First-principles data

formula  symmetry  system  theory  Q with thermal equilibrium vacancies [eV]
titanium  P63/mmc  Ti vacancy hopping, self-diffusion  optB86b-vdW on r2SCAN geometries  2.73